Calculated properties

scheelite-type barium tungstate in I4<sub>1</sub>/a; DFT (PBEsol); density 6.49 g cm⁻³ [expt.: density 6.4 g/cm³ (tetragonal)]
CuPrSi in P6<sub>3</sub>/mmc; DFT (r2SCAN); density 6.21 g cm⁻³; decomposition energy ΔE<sub>d</sub> (compound minus competing phases) -38 meV atom⁻¹; Fermi-level density of states 0.41 per eV per atom
GaAcSi in P2<sub>1</sub>3; DFT (r2SCAN); density 7.05 g cm⁻³; atomization energy per atom 4.26 eV per atom; Fermi-level density of states 0.129 per eV per atom
VMgNaO<sub>4</sub> in Cmcm; DFT (r2SCAN); density 3.25 g cm⁻³; decomposition energy ΔE<sub>d</sub> (compound minus competing phases) 6 meV atom⁻¹; atomization energy per atom 5.35 eV per atom
K<sub>8</sub>O<sub>10</sub>P<sub>2</sub> in C2/m; DFT (r2SCAN); density 2.54 g cm⁻³; atomization energy per atom 4.22 eV per atom
germanium monosulfide in P6<sub>3</sub>mc; r2SCAN+D4; density 4.07 g cm⁻³; decomposition energy ΔE<sub>d</sub> (compound minus competing phases) 38 meV atom⁻¹ [expt.: GeS (amorphous): density 3.31 g/cm³ (freshly precipitated powder)]
CuY<sub>2</sub>KS<sub>4</sub> in Cmcm; r2SCAN+rVV10; density 3.79 g cm⁻³; decomposition energy ΔE<sub>d</sub> (compound minus competing phases) -23 meV atom⁻¹; atomization energy per atom 5.20 eV per atom
Ca5Pd2Tl in I4/mcm; DFT (r2SCAN); density 4.57 g cm⁻³; decomposition energy ΔE<sub>d</sub> (compound minus competing phases) -31 meV atom⁻¹; atomization energy per atom 3.17 eV per atom; Fermi-level density of states 0.27 per eV per atom
rock-salt ThC in Fm-3m; DFT (PBE); density 10.59 g cm⁻³; atomization energy per atom 7.35 eV per atom; Fermi-level density of states 0.50 per eV per atom [expt.: density 10.67 g/cm³ (NaCl type, x-ray), cohesive energy 7.35 eV per atom (cubic, atomization energy from thermochemical data at 298 K)]
thenardite-type cadmium orthosilicate; DFT (r2SCAN); density 6.01 g cm⁻³; decomposition energy ΔE<sub>d</sub> (compound minus competing phases) -13 meV atom⁻¹; atomization energy per atom 4.67 eV per atom
Hg<sub>5</sub>Pd<sub>3</sub>Cs<sub>2</sub> in R-3m; DFT (r2SCAN); density 9.03 g cm⁻³; decomposition energy ΔE<sub>d</sub> (compound minus competing phases) -28 meV atom⁻¹; atomization energy per atom 1.88 eV per atom; Fermi-level density of states 0.23 per eV per atom
Rh<sub>5</sub>ZrKAs<sub>2</sub> in P4/mmm; DFT (PBE); density 7.76 g cm⁻³; atomization energy per atom 5.25 eV per atom; Fermi-level density of states 0.60 per eV per atom
Ti<sub>6</sub>CP<sub>2</sub> in C2/m; DFT (r2SCAN); density 4.73 g cm⁻³; decomposition energy ΔE<sub>d</sub> (compound minus competing phases) 22 meV atom⁻¹; atomization energy per atom 5.75 eV per atom; Fermi-level density of states 0.70 per eV per atom
W<sub>4</sub>NaP<sub>5</sub> in P6<sub>3</sub>/mmc; DFT (PBE); density 9.55 g cm⁻³; decomposition energy ΔE<sub>d</sub> (compound minus competing phases) -12 meV atom⁻¹; atomization energy per atom 5.64 eV per atom; Fermi-level density of states 0.30 per eV per atom
EuSiF in R-3m; DFT (r2SCAN); density 5.80 g cm⁻³; decomposition energy ΔE<sub>d</sub> (compound minus competing phases) 69 meV atom⁻¹; atomization energy per atom 4.84 eV per atom; Fermi-level density of states 0.44 per eV per atom
antiperovskite rubidium auride oxide in Pm-3m; r2SCAN+rVV10; density 4.82 g cm⁻³; decomposition energy ΔE<sub>d</sub> (compound minus competing phases) 35 meV atom⁻¹; atomization energy per atom 2.57 eV per atom